First-principles data

Task: estimate the r2SCAN+rVV10 result for 2H-WS2 (space group P63/mmc) with F replacing 2.08% of the S atoms (7.7×10²⁰ cm⁻³) (bulk layered crystal, periodic array of neutral dopants, at the undoped r2SCAN+rVV10 lattice, site symmetry m) (remark: not checked against measurements; another form is close in energy, and other methods may prefer it).
Answer: mean nearest-neighbor distance of F 2.343 Å, shortest nearest-neighbor distance of F 2.162 Å, longest nearest-neighbor distance of F 2.706 Å, displacement of F from the lattice site 0.38 Å, magnetic moment per dopant 1 μB and mean nearest-neighbor distance of the replaced atom in the undoped host 2.409 Å